Calculated properties

We ran r2SCAN meta-GGA on iridium-193 Mössbauer spectra of orthorhombic MnIr6Al5 [Cmmm] and found that its site-averaged isomer shift δ_IS (rel. to Ir metal) is -0.46 mm/s.
When iridium-193 Mössbauer spectra of tetragonal YIr2Ga2 [P4/nmm] is calculated with r2SCAN meta-GGA, the site-averaged isomer shift δ_IS (rel. to Ir metal) is 0.50 mm/s.